DFT results

We ran B2GP-PLYP-D3(BJ)//ωB97X-D3(BJ) on the gas-phase dissociative electron attachment e⁻ + CuCp(OH2) → Cu(OH2) + Cp⁻ (remark: not checked against measurements) and found that its thermochemical threshold energy at 0 K is 1.24 eV.
When the gas-phase dissociative ionization e⁻ + SiCl(OSiH3) → SiCl⁺ + SiH3O + 2 e⁻ is calculated with r²SCAN-D4//ωB97X-D3(BJ) (remark: not checked against measurements), the thermochemical threshold energy at 0 K is 12.71 eV.
We ran r²SCAN-D4//ωB97X-D3(BJ) on the gas-phase ion-pair formation e⁻ + CNMe → CH2NC⁺ + H⁻ + e⁻ (parent molecule: methyl isocyanide) (remark: not checked against measurements) and found that its thermochemical threshold energy at 0 K is 12.74 eV.
When the reaction CrI2(g) + e⁻ → CrI⁻(g) + I(g) is calculated with CCSD(T)//ωB97X-D3(BJ) (remark: not checked against measurements; a ground state's spin is unsure), the thermochemical threshold energy at 0 K is 1.13 eV.
We ran CCSD(T)//ωB97X-D3(BJ) on formation of the NH3⁺ fragment ion via e⁻ + Si(NH3) → Si + NH3⁺ + 2e⁻ in the gas phase (remark: not checked against measurements) and found that its thermochemical threshold energy at 0 K is 11.05 eV.
We ran B2GP-PLYP-D3(BJ)//ωB97X-D3(BJ) on the gas-phase dissociative ionization e⁻ + MnO2 → MnO + O⁺ + 2 e⁻ (remark: not checked against measurements; spin-contaminated) and found that its thermochemical threshold energy at 0 K is 17.95 eV.
When the gas-phase EI fragmentation pathway PtCl(CO) + e⁻ → Pt(CO) + Cl⁺ + 2e⁻ is calculated with PBE0-D3(BJ)//ωB97X-D3(BJ) (remark: not checked against measurements), the thermochemical threshold energy at 0 K is 16.19 eV.
When dissociative electron ionisation of an isolated PtS molecule into Pt⁺, neutral S and 2 outgoing electrons is calculated with B2GP-PLYP-D3(BJ)//ωB97X-D3(BJ) (remark: not checked against measurements; includes a large, rough spin-orbit shift), the thermochemical threshold energy at 0 K is 13.04 eV.
When the gas-phase dissociative electron attachment e⁻ + ZrF4(OMe2) → ZrF3(OMe2) + F⁻ is calculated with B2GP-PLYP-D3(BJ)//ωB97X-D3(BJ) (remark: not checked against measurements), the thermochemical threshold energy at 0 K is 3.43 eV.
When the gas-phase dissociative electron attachment e⁻ + PH2Me → PHMe⁻ + H is calculated with CCSD(T)//ωB97X-D3(BJ) (remark: not checked against measurements), the thermochemical threshold energy at 0 K is 2.54 eV.
When H atom loss on electron ionization of gaseous NbH5 leaving a rearranged NbH4⁺ cation and 2 free electrons is calculated with B2GP-PLYP-D3(BJ)//ωB97X-D3(BJ) (remark: not checked against measurements), the thermochemical threshold energy at 0 K is 9.97 eV.
We ran r²SCAN-D4//ωB97X-D3(BJ) on the gas-phase dissociative ionization e⁻ + Ir(C5Me5)(cod) → Ir(cod)⁺ + C5Me5 + 2 e⁻ (cod: 1,5-cyclooctadiene) (remark: not checked against measurements) and found that its thermochemical threshold energy at 0 K is 10.59 eV.